Calculated properties

Crystal & Case & Method & Remark & Result \\
\hline
melt-quenched amorphous InGaZnO4 (quench rate 3 K/ps) & In atom (neighbours O at 2.13, 2.16, 2.16, 2.17, 2.25 and 2.27 Å; nearest metal Zn at 3.00 Å; 2.47 Å from the defect) at interstitial H (charge +1; as a hydroxyl; nearest metals Zn at 2.3 Å, Ga at 2.4 Å, In at 2.5 Å, In at 2.8 Å and Zn at 3.0 Å) & LAK on r2SCAN geometries & such values missed their lab check, which had only other elements; a learned potential made the glass; includes a lasting rearrangement of the glass & ¹¹⁵In quadrupolar coupling constant C_Q -138 MHz; EFG asymmetry parameter η 0.52 \\
Ru thermal ALD on Ru(0001) with Ru(acac)2(CO)2 as precursor and SiH(CH3)3 as co-reactant & doses: 10 Pa for 2 s then 100 Pa for 10 s, with 5 s purges, acac: acetylacetonate & a mean-field microkinetic model on r2SCAN+rVV10//rev-vdW-DF2 (worse than guessing on published processes) & this model missed its lab check; the model has no sink for the precursor's carbon, so any that stays limits growth; no growth of Ru, with solid C favoured; that may be false, as this functional puts deposition too far uphill & net Ru GPC at 100 °C 0.00 atoms/nm²; net Ru GPC at 200 °C 0.00 atoms/nm²; net Ru GPC at 300 °C 0.00 atoms/nm²; net Ru GPC at 400 °C 0.00 atoms/nm² \\